Computed values

According to the Bethe-Salpeter equation (on r2SCAN's bands), Cs2LiPS4 (C2/c) has a BSE binding energy of the lowest singlet exciton of 1.266 eV, a splitting between the lowest singlet and the lowest bright exciton of 1030 meV, an energy difference ΔE between the first non-dark singlet state and the lowest singlet state of 911 meV, a total oscillator strength density of the lowest-lying bright exciton of 0.09 per nm³, a lowest bright exciton oscillator strength for optimally polarised light of 0.3 per nm³ and an exciton singlet–triplet splitting of 348.3 meV.
According to r2SCAN+rVV10, trigonal CaMg2Bi2 (P-3m1) has a lowest optical phonon frequency of 60 cm-1, a highest Γ-point phonon frequency including LO–TO splitting of 248 cm-1 and a ν(Ca) for oscillation in unison with its own images of 149 cm-1.
According to HSE06, cubic K4ZrSe4 (P-43m) has a calculated energy band gap of 3.56 eV.
At the HSE06 with spin-orbit coupling level, tetragonal BaMgGe (P4/nmm) shows a HSE06 band gap including spin–orbit coupling of 0.00 eV, an E_inv (HSE06, negative for inverted bands) of -0.44 eV and a HSE06 topologically non-trivial gap of 0.00 eV.
At the r2SCAN+rVV10 level, HfClF3 (P21/m) shows a lowest optical phonon frequency of 59 cm-1, a highest Γ-point phonon frequency including LO–TO splitting of 560 cm-1, a combined spectral width of the hyperbolic regions of 308 cm-1 and a frequency of the softest polar mode of 89 cm-1.
At the r2SCAN+rVV10 level, tetragonal Na2SnBi (P4/mmm) shows a V/N of 26.6 A^3/atom.
According to r2SCAN, rhombohedral sodium potassium fluorosilicate (R3) has a mass per unit volume of 2.73 g/cm³, a formation energy with respect to competing phases of 41 meV atom⁻¹ and a cohesion energy of 4.66 eV atom⁻¹.
At the a calculation of effective masses (r2SCAN on HSE06's structure, without spin-orbit coupling) level, hexagonal indium(II) telluride (P6_3/mmc) shows an avg. mh* of 0.392 m0, an electron DOS mass of 0.181 m0, a smallest principal value of the conduction-band effective mass tensor of 0.172 m0, an electron effective mass in the heaviest direction of 0.197 m0, a splitting between the lowest and next conduction bands at the conduction band minimum of 0.69 eV and a density of states effective mass of holes mdh of 0.715 m0. When InTe (tetragonal, I4/mcm) is measured, the hole mass is 0.26 m_e and the electron mass is 0.09 m_e.
According to r2SCAN, for the best-conducting or the mean polarisation, orthorhombic NaPtB (Pbam) has a lowest plasmon energy (best-conducting or mean polarization) of 16.70 eV.
At the HSE06 level, trigonal K3Cl2F5 (P-3m1) shows a magnetic moment of 0.00 μ_B/atom.
At the r2SCAN level, tetragonal Rh3Be (P4/mmm) shows an enthalpy of formation of -0.28 eV atom⁻¹.
According to HSE06, trigonal Rb2KSc(BO3)2 (P-3m1) has a magnetic moment of 0.00 μ_B/atom.